Calculated properties

formula, system, method, remark, result
methylated a-SiO₂ (SiOCH model) with 2.8 Si-CH₃ and 1.4 OH per nm², "reaction O-H* + Si(nPr)Cl3 → O-Si(nPr)Cl2* + HCl (Si(nPr)Cl3 = trichloro(propyl)silane), 1.45 nm² cell", optB88-vdW//r²SCAN+rVV10, r2SCAN+rVV10 missed its lab check on barriers; one patch of a glass that a learned potential made; the slab may have a lower form, activation energy from the adsorbed state 1.16 eV; ΔE_TS (vs. separated reactants) 0.27 eV
"(001)-(2×1) surface of Si₀.₇₅Ge₀.₂₅ strained to silicon (−1.0%), hydrogen-terminated away from the reaction site", "reaction B2H6(g) → BH3* + BH3(g) (dissociative adsorption) at the two atoms of one dimer (bare Ge and bare Ge), 2.36 nm² cell", HSE06-D3(BJ)//r²SCAN+rVV10, r2SCAN+rVV10 missed its lab check on barriers; one random arrangement of the alloy; the products lie above the transition state; the saddle covers only part of the step, activation barrier relative to the adsorbed state 0.44 eV; relative energy of the transition state (zero = separated reactants) 0.07 eV; overall energy barrier including desorption (largest rise from any state to a later one) 0.92 eV